Boltzmann equation in r2SCAN+U gives Ag₂Mg₂Fe(PO₄)₃ (space group C2/c) (temperature: 300) a mean phonon Γ/ω (r2SCAN+U, 300 K) of 2.8 % and a relative contribution of phonon coherences to the lattice thermal conductivity at room temperature (BTE, r2SCAN+U) of 32.13 %.
Boltzmann equation in r2SCAN+U gives KTlTi2V2O10 (space group Pna21) (temperature: 300) a mean phonon Γ/ω (r2SCAN+U, 300 K) of 4.4 % and an off-diagonal share of the phonon thermal conductivity at room temperature (Hubbard-corrected r2SCAN) of 65 %.
Boltzmann equation in r2SCAN+U predicts that AgPb₂Cu₂V₃O₁₂ (space group I4₁/a) (temperature: 300) has a mean phonon Γ/ω (r2SCAN+U, 300 K) of 7.4 % and an off-diagonal share of the phonon thermal conductivity at room temperature (Hubbard-corrected r2SCAN) of 79 %.
Boltzmann equation in r2SCAN+U predicts that copper tungsten oxide (Cu₃WO₆) (space group Pa3̄) (temperature: 300) has a mean phonon Γ/ω (r2SCAN+U, 300 K) of 5.8 % and a relative contribution of phonon coherences to the lattice thermal conductivity at room temperature (BTE, r2SCAN+U) of 32.39 %.
Boltzmann equation in r2SCAN+U predicts that SrV4O9 (space group P4/n) (temperature: 300) has a mean phonon Γ/ω (r2SCAN+U, 300 K) of 1.3 % and a relative contribution of phonon coherences to the lattice thermal conductivity at room temperature (BTE, r2SCAN+U) of 8.32 %.
Boltzmann equation in r2SCAN+U gives VF₂ (vanadium(II) fluoride) (space group Pmn2₁) (temperature: 300) a mean phonon Γ/ω (r2SCAN+U, 300 K) of 1.4 % and a relative contribution of phonon coherences to the lattice thermal conductivity at room temperature (BTE, r2SCAN+U) of 8.00 %.
Boltzmann equation in r2SCAN+U predicts that zirconium tungsten oxide (ZrWO₄) (space group R3̄m) (temperature: 300) has a mean phonon Γ/ω (r2SCAN+U, 300 K) of 2.3 % and a relative contribution of phonon coherences to the lattice thermal conductivity at room temperature (BTE, r2SCAN+U) of 4.38 %.
Boltzmann equation in r2SCAN+U predicts that Ca2Co11O22 (space group P-1) (temperature: 300) has a mean phonon Γ/ω (r2SCAN+U, 300 K) of 0.6 %.
Boltzmann equation in r2SCAN+U predicts that strontium nickel oxide (Sr₃Ni₂O₆) (space group R3̄c) (temperature: 300) has a mean phonon Γ/ω (r2SCAN+U, 300 K) of 2.5 % and a relative contribution of phonon coherences to the lattice thermal conductivity at room temperature (BTE, r2SCAN+U) of 8.16 %.
Boltzmann equation in r2SCAN+U predicts that PbNi₂V₂O₈ (lead nickel vanadate) (space group I4₁cd) (temperature: 300) has a mean phonon Γ/ω (r2SCAN+U, 300 K) of 2.2 % and an off-diagonal share of the phonon thermal conductivity at room temperature (Hubbard-corrected r2SCAN) of 22 %.
Boltzmann equation in r2SCAN+U predicts that VO(SO₄) (vanadium oxysulfate) (space group C2) (temperature: 300) has a mean phonon Γ/ω (r2SCAN+U, 300 K) of 1.2 % and a relative contribution of phonon coherences to the lattice thermal conductivity at room temperature (BTE, r2SCAN+U) of 5.69 %.
Boltzmann equation in r2SCAN+U gives bismuth vanadium tungsten oxide (BiVWO₆) (space group Pna2₁) (temperature: 300) a mean phonon Γ/ω (r2SCAN+U, 300 K) of 3.4 % and a relative contribution of phonon coherences to the lattice thermal conductivity at room temperature (BTE, r2SCAN+U) of 31.09 %.
Boltzmann equation in r2SCAN+U predicts that potassium manganese iron oxide (KMn₂FeO₆) (space group Cmcm) (temperature: 300) has a mean phonon Γ/ω (r2SCAN+U, 300 K) of 1.3 % and a relative contribution of phonon coherences to the lattice thermal conductivity at room temperature (BTE, r2SCAN+U) of 3.03 %.
Boltzmann equation in r2SCAN+U gives magnesium nickel oxide (Mg₃Ni₄O₈) (space group R3̄m) (temperature: 300) a mean phonon Γ/ω (r2SCAN+U, 300 K) of 1.1 % and a relative contribution of phonon coherences to the lattice thermal conductivity at room temperature (BTE, r2SCAN+U) of 3.28 %.
Boltzmann equation in r2SCAN+U predicts that Li3Ni3TaO7 (space group R3) (temperature: 300) has a mean phonon Γ/ω (r2SCAN+U, 300 K) of 2.3 %.
Boltzmann equation in r2SCAN+U gives MgNi2O4 (space group I41/amd) a mean phonon Γ/ω (r2SCAN+U, 300 K) of 0.9 %.
Boltzmann equation in r2SCAN+U gives V₂Si₂O₇ (space group P3̄1m) (temperature: 300) a mean phonon Γ/ω (r2SCAN+U, 300 K) of 0.7 % and a relative contribution of phonon coherences to the lattice thermal conductivity at room temperature (BTE, r2SCAN+U) of 0.74 %.
Boltzmann equation in r2SCAN+U gives vanadium dioxide(M1) (temperature: 300) a mean phonon Γ/ω (r2SCAN+U, 300 K) of 4.1 % and a relative contribution of phonon coherences to the lattice thermal conductivity at room temperature (BTE, r2SCAN+U) of 17.82 %.
Boltzmann equation in r2SCAN+U predicts that Ba6Ni5O15 (space group R32) (temperature: 300) has a mean phonon Γ/ω (r2SCAN+U, 300 K) of 6.4 % and an off-diagonal share of the phonon thermal conductivity at room temperature (Hubbard-corrected r2SCAN) of 23 %.
Boltzmann equation in r2SCAN+U gives sodium vanadium oxide (Na₂V₃O₇) (space group P3̄) (temperature: 300) a mean phonon Γ/ω (r2SCAN+U, 300 K) of 4.1 % and an off-diagonal share of the phonon thermal conductivity at room temperature (Hubbard-corrected r2SCAN) of 43 %.
Boltzmann equation in r2SCAN+U predicts that sodium lead nickel oxide (Na₂PbNiO₄) (space group C2/c) (temperature: 300) has a mean phonon Γ/ω (r2SCAN+U, 300 K) of 2.7 % and a relative contribution of phonon coherences to the lattice thermal conductivity at room temperature (BTE, r2SCAN+U) of 9.57 %.
Boltzmann equation in r2SCAN+U predicts that cesium nickel tungsten oxide (Cs₂Ni₂W₃O₁₂) (space group P2₁3) (temperature: 300) has a mean phonon Γ/ω (r2SCAN+U, 300 K) of 6.0 % and an off-diagonal share of the phonon thermal conductivity at room temperature (Hubbard-corrected r2SCAN) of 60 %.
Boltzmann equation in r2SCAN+U gives PbCoGeO₄ (space group P2₁) (temperature: 300) a mean phonon Γ/ω (r2SCAN+U, 300 K) of 4.2 % and an off-diagonal share of the phonon thermal conductivity at room temperature (Hubbard-corrected r2SCAN) of 34 %.
Boltzmann equation in r2SCAN+U gives GdTiTaO₆ (gadolinium titanium tantalate) (space group Pna2₁) (temperature: 300) a mean phonon Γ/ω (r2SCAN+U, 300 K) of 2.0 % and a relative contribution of phonon coherences to the lattice thermal conductivity at room temperature (BTE, r2SCAN+U) of 10.60 %.